First-principles data

| Crystal | Space group | Method | E_form [eV per atom] |
|---|---|---|---|
| monoclinic GaAlIn2Te4 | Cm, No. 8 | GGA-PBEsol | -0.28 |